First-principles data

According to r2SCAN+rVV10, P-3m1 ZrTe2(0001) on Pbcm TlF(001) (remark: this method failed a lab check: work of separation) has a work of separation of 0.273 J/m^2.

According to r2SCAN+rVV10, CsCl-type HoHg(100)/cubic TbHg(100), lattice match 4 has a work of separation of 2.95 J/m^2, a shortest interfacial contact distance of 3.18 Å and a work function difference (film minus the substrate) of -0.949 eV.

At the r2SCAN+rVV10 level, tetragonal ZrAl₃(001)/hexagonal Mg(0001) shows a work of separation of 1.80 J/m^2, a shortest interfacial contact distance of 2.84 Å and a work function difference (film minus the substrate) of 0.405 eV.

According to r2SCAN+rVV10, P42/nmc ZrO2(001) on P-1 HfZrO4(001) [baddeleyite (001)] has a work of separation of 3.51 J/m^2, a shortest interfacial contact distance of 2.13 Å and an interfacial dipole shift of -0.113 eV.

According to r2SCAN+rVV10, Pd(001) deposited on Sr₂TiO₄(001) (remark: this method failed a lab check: a work of adhesion's change between two substrates) has a work of separation of 1.24 J/m^2, a min(W_sep, 2γ_metal) of 1.24 J/m^2 and a Young contact angle θY of 114 °.

According to r2SCAN+rVV10, face-centered cubic Ag(111)/fcc Au(111) has a work of separation of 2.48 J/m^2, a shortest interfacial contact distance of 2.89 Å and a work function difference (film minus the substrate) of -0.795 eV.

At the r2SCAN+rVV10 level, cubic CoSi₂(111)/orthorhombic NbB(010) shows a work of separation of 4.46 J/m^2, a shortest interfacial contact distance of 2.42 Å and a work function difference (film minus the substrate) of 1.09 eV.

According to r2SCAN+rVV10, CoAl(110) deposited on TiO2-terminated SrTiO₃(001) (remark: this method failed a lab check: a work of adhesion's change between two substrates) has a work of separation of 1.50 J/m^2, a min(W_sep, 2γ_metal) of 1.50 J/m^2 and a Young contact angle θY of 116 °.

At the r2SCAN+rVV10 level, tetragonal LaOBr(001)/cubic Si(110), lattice match 2 shows a work of separation of 0.204 J/m^2, a shortest interfacial contact distance of 3.36 Å and an interfacial dipole shift of -0.336 eV.

At the r2SCAN+rVV10 level, orthorhombic Nb₂C(100)/fcc Au(111) shows a work of separation of 3.27 J/m^2, a shortest interfacial contact distance of 2.20 Å and a work function difference (film minus the substrate) of -1.84 eV.

According to r2SCAN+rVV10, rhombohedral BaTiF₆(011̄2)/columbite MgNb₂O₆(110), lattice match 2 has a work of separation of 0.745 J/m^2, a shortest interfacial contact distance of 2.09 Å and an interfacial dipole shift of -0.441 eV.

According to r2SCAN+rVV10, CsCl-type PrCd(110)/trigonal BeF₂(011̄1), lattice match 2 (remark: this method failed a lab check: work of separation) has a work of separation of 0.852 J/m^2.